First-principles data

We ran r²SCAN on NdPaN2Se (I4mm) and found that its electron mass (in the ab plane) is 3.1 m_e and its electron mass (along c) is 0.88 m_e.
We ran HSE06 on CaAg₂HgCl₆ (R3) and found that its theoretical band gap is 2.9 eV.
When LaPd₂SnSb (P4/nmm) is calculated with r²SCAN, the bulk modulus is 101 GPa.
When Tl₂Zr(AsO₄)₂ (P3̄) is calculated with r2SCAN with spin–orbit coupling, the valence spin splitting is 0.00 meV, the valence spin splitting coefficient α is 0.00 eV Å, the conduction spin splitting is 0.00 meV and the conduction spin splitting coefficient α is 0.00 eV Å.
We ran r²SCAN on Li₃TcO₄ (Pmmn) and found that its energy above hull is 0.0 meV/atom, its cohesive energy is 4.81 eV/atom and its density is 3.75 g/cm³.
When RbRuHCl₆ (P1̄) is calculated with r2SCAN+rVV10, the electron mass (at 8° from [10−1]) is 4.1 m_e, the electron mass (at 10° from the normal to the ac plane) is 14 m_e and the electron mass (at 6° from [101]) is 49 m_e.
We ran r²SCAN on YScW₂C₃ (Cm) and found that its unscreened plasma energy of free electrons is 3.11 eV, its least unscreened plasma energy over polarisations is 2.41 eV, its lowest plasmon is 19.80 eV, its plasmonic quality −ε1/ε2 at 633 nm is 0.03, its sunlight absorbed by an opaque piece is 48 % and its daylight through a 10 nm film is 36 %.
When Ba8Sb5S (I-4) is calculated with r2SCAN+rVV10, the field gradient Vzz (S) is 1.90 ×10²¹ V/m², the field gradient's asymmetry (S) is 0.00, the quadrupole coupling size (S) is 3.19 MHz and the highest NQR line (S) is 1.60 MHz.
When Ga₂GeBr₆Cl₂ (P3̄) is calculated with r2SCAN+rVV10, the nearest neighbours (Ga–Cl) is 2.12 Å, the nearest neighbours (Ga–Br) is 2.37 Å and the nearest neighbours (Ge–Br) is 2.81 Å.
When Fe₃Te₂ (Ibam) is calculated with r2SCAN+rVV10, the plasma frequency is 2.47 eV, the rms Fermi velocity is 3.24 ×10⁵ m/s, the resistivity times mean free path is 28.5 ×10⁻¹⁶ Ω m², the lowest plasma frequency is 0.45 eV, the highest plasma frequency is 3.04 eV and the resistivity times mean free path along best axis is 18.9 ×10⁻¹⁶ Ω m².
When ScZr₂Ni₂ (C2/m) is calculated with r²SCAN, the interband ε2 (3 eV) is 14 and the interband ε2 (5 eV) is 8.3.
When TiTaPd (P4/nmm) is calculated with r²SCAN, the nearest neighbours (Ti–Pd) is 2.75 Å and the nearest neighbours (Ta–Ta) is 2.86 Å.
We ran HSE06 on Tl₃Ho₂ScS₆ (C2/m) (remark: 4f levels left out) and found that its theoretical band gap is 1.7 eV.
When Ca₄Pt₂Zn₃ (C2/m) is calculated with r²SCAN, the reflectance (450 nm) is 53 %, the reflectance (550 nm) is 65 %, the reflectance (633 nm) is 64 % and the reflectance (650 nm) is 64 %.
We ran r²SCAN on hilgardite-type Eu₂B₅O₉Br and found that its nearest neighbours (B–O) is 1.36 Å, its nearest neighbours (Eu–O) is 2.53 Å and its nearest neighbours (Eu–Br) is 3.01 Å.
We ran r²SCAN on MgSnGe₂O₆ (C2/c) and found that its r2SCAN gap without the coupling is 2.42 eV.